triclinic W₃V₂ (P1̄, no. 2) was studied in r²SCAN, where its C_abs/V of a small sphere in water (400–700 nm) equals 11 μm²/μm³ and its C_abs/V of a small sphere in water (700–1350 nm) equals 4.3 μm²/μm³.
triclinic SnZnF₄ (P1, no. 1) was studied in r²SCAN, where its band-gap shift per unit pressure equals -195 meV/GPa, its computed volume deformation potential of the band gap aV equals 4.84 eV, its computed change in the smallest direct energy gap per unit volumetric strain equals 5.27 eV and its hydrostatic bulk modulus equals 24.7 GPa.
triclinic Ga₂Cu₁₃ (P1̄, no. 2) was studied in r²SCAN, where its mean Bader charge on copper atoms equals -0.03 e and its mean Bader charge on gallium atoms equals 0.23 e.
Within r²SCAN, tetragonal Zr₅Se₄ (I4/m, no. 87) (remark: metallic, and in good metals electrons carry most of the heat) is found to have a ratio of bulk to shear moduli (K/G) of 2.42, a longitudinal sound velocity of 4.51 km/s, a transverse acoustic velocity of 2.33 km/s, an average sound velocity of 2.61 km/s, a Debye temp. of 276 K and a glass limit of κ_lat of 0.65 W/m-K.
Within r²SCAN+U, monoclinic MnK₃F₆ (P2₁/c, no. 14) is found to have a bulk elastic modulus of 40 GPa.
monoclinic Tm₃CeS₆ (P2₁/m, no. 11) was studied in r²SCAN, where its elastic shear modulus equals 37.4 GPa, its tensile modulus equals 96.9 GPa, its Poisson coefficient equals 0.30, its D_calc equals 6.06 g cm⁻³, its hydrostatic bulk modulus equals 78.4 GPa and its elastic anisotropy (universal index) equals 0.27.
Within r²SCAN, hexagonal Ga₂Co₃Sc (P6/mmm, no. 191) is found to have a V/N of 14.0 Å^3/atom.
tetragonal Ni₁₀DySi₂ (P4/nmm, no. 129) was studied in r²SCAN, where its optical reflectivity R at 450 nm equals 59 %, its optical reflectivity R at 550 nm equals 60 %, its optical reflectivity R at 633 nm equals 61 % and its optical reflectivity R at 650 nm equals 61 %.